Simulation summary

Within LAK on r²SCAN geometries, an O atom (bonded to 2 Ga and 1 Zn; 3.24 Å from the defect) at an O vacancy holding one H (charge -1; as H on metal; the missing O was bonded to 2 In and 1 Ga; nearest metals Zn at 1.7 Å, In at 2.0 Å, In at 2.5 Å, Zn at 3.0 Å and Ga at 3.5 Å) in non-crystalline InGaZnO4 formed by cooling at 270 kelvin per picosecond (remark: such values missed their lab check; a learned potential made the glass; it may ionize in a larger cell; metals trap two of the electrons, and in HSE06 such forms are almost never as stable as charge +1) is found to have a NQCC C_Q for ¹⁷O of 5.06 MHz.